## alpha-quartz SiO2 (P3221), C on O's site next to C on Si's site, charge -1, spin 1/2, about C1 symmetry, nucleus: Si with 4 O at 1.65 to 1.75 Å and 1 C at 2.08 Å, 2.08 Å from the atom with the most spin
DD-PBE0 on HSE06 geometries results
remark: this charge is never the stable one
net spin on the atom (in its Voronoi cell): -0.007 electrons

## bare CoSi2(111), ending in a Si-Co-Si trilayer, B atom (in BF2; bonded to 2 F, and to Co of the surface) of reacted BF3 (split into BF2 (on Co) and F (on Si)), coverage 0.91 per nm²
r²SCAN ΔSCF on r²SCAN+rVV10 geometries results
remark: not checked against measurements; other products may be lower
core-level B 1s binding-energy shift (relative to B bonded to 3 F in gaseous BF3, after adding the adsorbate-free surface's work function): -6.26 eV
initial-state part of the B 1s shift (relative to B bonded to 3 F in gaseous BF3, after adding the adsorbate-free surface's work function): -1.13 eV
final-state (screening) part of the B 1s shift (relative to B bonded to 3 F in gaseous BF3, after adding the adsorbate-free surface's work function): -5.13 eV

## non-crystalline In-Zn oxide of metal composition In:Zn = 1:5, In atom (bonded to 5 O at 2.06 to 2.30 Å), defect-free, quenched sample 1
r²SCAN with semicore states results
remark: such values missed their lab check, which had only other elements; a learned potential made the glass
quadrupole coupling C_Q of ¹¹⁵In: -244 MHz

## polar orthorhombic (Pca21) ZrO2 with Al on 6.25% of the cation sites and W on 3.12% of the cation sites, stress-free, one quasi-random Zr29Al2WO64 cell, single domain, axis 1 the long one and 3 along the polarization as counted from fluorite
HSE06 results
remark: not checked against measurements
piezoelectric constant d33,f of a clamped film (along c): -5.74 pm/V

## gas-phase dissociation RhCp(CO)(NMe3) → RhCp(NMe3) + CO
PBE0-D3(BJ)//ωB97X-D3(BJ) results
remark: not checked against measurements
bond dissociation energy at 0 K: 2.30 eV

## wurtzite polymorph of GaN with As substituting for 8.33 of every 100 anions, stress-free, Ga48N44As4 cell
r²SCAN+rVV10 results
remark: not checked against measurements
electromechanical coupling kt²: 1.5 %

## free-standing 2H-MoTe<sub>2</sub> monolayer with an adsorbed Te atom
dielectric-dependent range-separated hybrid r²SCAN results
remark: the defect holds the carrier little better than the perfect sheet does; a charge is only barely stable; such values missed their lab check
transition level above valence band (0/-1): 1.77 eV
transition level below conduction band (0/-1): 0.14 eV
transition level relative to the vacuum level (0/-1): -3.63 eV

## bare TiN(100) surface, C atom (in CO; bonded to O, and to Ti of the surface) of the adsorbed product of the step Ru(dmbd)(CO)3 → Ru(dmbd)(CO)2* + CO* (dmbd = 2,3-dimethylbutadiene), coverage 0.86 per nm²
RPBE ΔSCF on r²SCAN+rVV10 geometries results
remark: not checked against measurements; the product may have lower forms
core-level C 1s binding-energy shift (relative to C bonded to O and Ru in gaseous Ru(dmbd)(CO)3, after adding the adsorbate-free surface's work function): -4.41 eV

## fcc Rh(111)/N (3.6 atoms/nm²)/fcc Rh(111) interface, listed from the bottom up, close-packed rows parallel, the two leads aligned
r²SCAN + Landauer transport results
remark: this method missed its lab check on sharp joins of pure metals; an idealized interface; it has moments that may be an artifact
specific resistance: 0.192 fΩ m²
mean electron reflection probability: 29.4 %
Landauer conductance per area: 1.534 ×10¹⁵ S/m²

## Mg solute at the (10-12)[1-210] symmetrical tilt grain boundary in hcp Ru, one solute atom per 0.69 nm²
r²SCAN results
remark: not checked against measurements
free-surface segregation energy from a substitutional site in bulk Ru (negative if bound) (solute at its most stable site on either fracture surface): -2.33 eV

## slab model of the tetragonal Hf<sub>0.5</sub>Zr<sub>0.5</sub>O<sub>2</sub> (100) surface (P42/nmc, free-standing, 8 cation layers), indexed on a 3.6 × 3.6 × 5.2 Å cell, Hf and Zr in alternate planes, with 3 H2O taken up on each face per 37 Å² cell
one-shot HSE06 on r²SCAN+rVV10 orbitals and geometries results
remark: not checked against measurements
energy of the crystal that it was cut from relative to the bulk monoclinic (P21/c) phase: 125.5 meV per cation

## EtCpH adsorbed on the Ir(211) surface, EtCpH: 1-ethylcyclopentadiene
detailed balance with unit sticking on rev-vdW-DF2 results
remark: this method missed its lab check on binding energies
log10 of the desorption rate constant in s⁻¹ (200 °C): -17.6
log10 of the desorption rate constant in s⁻¹ (300 °C): -11.2
log10 of the desorption rate constant in s⁻¹ (400 °C): -6.8

## Si<sub>3</sub>Ge (space group P-4m2) with 4.17% of the Si atoms replaced by Sn (1.5×10²¹ cm⁻³), ordered alloy, periodic array of neutral dopants, site beside 2 Si and 2 Ge, at the undoped r2SCAN lattice, site symmetry mm2, no spin-orbit coupling
r²SCAN results
remark: the same calculation in HSE06 missed its lab check; another form is close in energy, and other methods may prefer it
calculated change in the band gap on doping (between the host-like band edges): -0.063 eV

## aqueous conversion of [Fe(H2O)6]²⁺ (octahedral, quintet) to [Fe(H2O)5]²⁺ (trigonal bipyramidal, quintet), balanced by liquid water
r²SCAN-D4/SMD//B3LYP-D4 with no outer waters results
remark: not checked against measurements
standard Gibbs energy change at 25 °C: 21.0 kJ/mol

## α-titanium aluminum carbide 312, (10-10) top surface, current in that plane and perpendicular to [-12-10], single crystal with fully diffuse surfaces
r²SCAN + a Boltzmann size-effect model results
remark: not checked against measurements; its bulk resistivity comes from a calculation that missed its lab check
square-wire resistivity at 295 K (5 nm wide): 228 μΩ cm
square-wire resistivity at 295 K (10 nm wide): 147 μΩ cm
square-wire resistivity at 295 K (20 nm wide): 106 μΩ cm

## (2×1)-reconstructed Si(100) surface with each dimer atom capped by a single H, etch step (*Si)2(*SiH)SiF + HF(g) + H2O(g) → (*Si)2SiF2 + *SiH2 + H2O(g) (HF breaking the Si-Si dimer bond, with H2O as the proton's relay; doped with P; P in place of a subsurface Si, two bonds from the site), 1.18 nm² cell
r²SCAN+rVV10 results
remark: a state is metallic, and so sensitive to the k-mesh; for very heavy doping, and the dopant's effect is uncertain by about 0.1 eV
length of the new Si-F bond in the product: 1.60 Å
length of the new Si-H bond in the product: 1.48 Å